First-principles data

crystal  symmetry  system  method  remark  result
cubic barium zirconate  Pm-3m  -2% axial strain in the [111] direction  GGA-PBEsol  -  energy difference ΔE with respect to the unstrained lattice 4.150 meV/atom; longitudinal stress in uniaxial tension (+) or compression (−) -4.556 GPa
ordered Cs0.25Rb0.75H  Pm-3m  +0.75% axial strain in the [110] direction  PET-OMat-S+D3(BJ) (machine-learned potential)  -  energy difference ΔE with respect to the unstrained lattice 0.083 meV/atom; longitudinal stress in uniaxial tension (+) or compression (−) 0.131 GPa
wurtzite silicon carbide  -  -1% axial strain in the [1-100] direction  GGA-PBE  -  energy difference ΔE with respect to the unstrained lattice 1.573 meV/atom; longitudinal stress in uniaxial tension (+) or compression (−) -4.760 GPa
KLaTi2O6  I-42m  (001) biaxial strain, ε_∥ = +1.6%, ε_⊥ = 0  GGA-PBE  -  energy difference ΔE with respect to the unstrained lattice 6.846 meV/atom; mean in-plane stress σ_∥ (positive = tensile) 5.808 GPa
InGaAlP3  P3m1  +2% isotropic strain within the (10-10) plane  GGA-PBE  -  energy difference ΔE with respect to the unstrained lattice 7.818 meV/atom; mean in-plane stress σ_∥ (positive = tensile) 2.744 GPa
ordered Hf0.75Zr0.25O2  P-4m2  +1% isotropic strain within the (110) plane  PET-OMAD-S (machine-learned potential)  -  energy difference ΔE with respect to the unstrained lattice 2.717 meV/atom; mean in-plane stress σ_∥ (positive = tensile) 3.860 GPa
HgCd2S2Se  P3m1  -1.6% biaxial strain in the (0001) plane  LAK  -  energy difference ΔE with respect to the unstrained lattice 4.244 meV/atom; mean in-plane stress σ_∥ (positive = tensile) -1.467 GPa
ZnS (zinc sulfide)  P3m1  -2.4% axial strain in the [0001] direction  Stillinger-Weber (force field)  -  energy difference ΔE with respect to the unstrained lattice 2.546 meV/atom; longitudinal stress in uniaxial tension (+) or compression (−) -1.787 GPa
Ga3Al3As5Sb  P3m1  (10-10) biaxial strain, ε_∥ = +3%, ε_⊥ = 0  GGA-PBE  -  energy difference ΔE with respect to the unstrained lattice 18.48 meV/atom; mean in-plane stress σ_∥ (positive = tensile) 3.820 GPa
ordered CuScS1.5Se0.5  C2  -3% axial strain in the [100] direction  CHGNet 0.3.0 (machine-learned potential)  doubtful: it relaxed to a cell whose proportions differ from the given one's by over 8%  energy difference ΔE with respect to the unstrained lattice 0.620 meV/atom; longitudinal stress in uniaxial tension (+) or compression (−) -0.423 GPa
RuV2NbO8  Cm  +0.75% axial strain in the [001] direction  PET-OMat-S (machine-learned potential)  -  energy difference ΔE with respect to the unstrained lattice 0.432 meV/atom; longitudinal stress in uniaxial tension (+) or compression (−) 1.385 GPa
LaAlO3  Imma  +1.12% shear strain between [100] and [010]  SevenNet-0 (machine-learned potential)  -  energy difference ΔE with respect to the unstrained lattice 0.248 meV/atom; shear stress σ_s 0.739 GPa
ordered Ba0.5Sr0.5TiO3  Fm-3m  (110) biaxial strain, ε_∥ = +2.4%, ε_⊥ = 0  CHGNet 0.3.0 (machine-learned potential)  -  energy difference ΔE with respect to the unstrained lattice 15.97 meV/atom; mean in-plane stress σ_∥ (positive = tensile) 8.092 GPa
Fe13Mn3  P4/mmm  +1.5% isotropic strain within the (001) plane  MEAM (force field)  -  energy difference ΔE with respect to the unstrained lattice 3.538 meV/atom; mean in-plane stress σ_∥ (positive = tensile) 3.198 GPa
B20 cobalt monosilicide  -  -1.5% isotropic strain within the (001) plane  WC  -  energy difference ΔE with respect to the unstrained lattice 6.553 meV/atom
alpha-quartz SiO2  P3221  +1.2% biaxial strain in the (0001) plane  GGA-PBE  -  energy difference ΔE with respect to the unstrained lattice 0.572 meV/atom; mean in-plane stress σ_∥ (positive = tensile) 0.951 GPa